DFT results

When triclinic Cd₃B₂O₆ (P1̄, no. 2) is calculated with DD-r²SCANH, the calculated widest gap near the Fermi level is 4.780 eV and the calculated gap between filled and empty levels is 4.780 eV.
We ran RS-DDH on a scandium atom occupying a copper lattice site (Sc_Cu) in cubic CuBC₄N₄ (P4̄3m, no. 215) (1 in 4) and found that its calculated widest gap near the Fermi level is 3.507 eV, its calculated gap between filled and empty levels is 1.897 eV, its net spin moment of the cell is 2 μB and its largest spin moment on one atom is 0.614 μB.